DFT results

Task: estimate the ωB97X-D3(BJ) result for gaseous NbCl4(OtBu)⁻ (doublet, anion of: (tert-butoxo)tetrachloroniobium).
Answer: largest Cl–Nb–O bond angle 119 degrees